First-principles data

| formula | symmetry | functional | remark | energy of mixing from GaAlAs2 and BAlAs2 in the P3m1 structure [meV/atom] |
|---|---|---|---|---|
| GaB2Al3As6 | P31m, no. 157 | WC | doubtful: it includes the strain energy of another functional's geometry | -30.65 |